compound & functional & remark & result \\
\hline
InTa on amorphous Al2O3 & r2SCAN meta-GGA & a learned potential made the glass & work function of the separated electrode 4.172 eV; work per unit area to separate the interface without relaxation 0.541 J/m^2 \\
Ta3Au on c-BN(110) & r2SCAN with HSE06 band edges & this method failed its lab check & Schottky barrier Φ$_n$ 3.03 eV; Schottky barrier Φ$_p$ 2.75 eV \\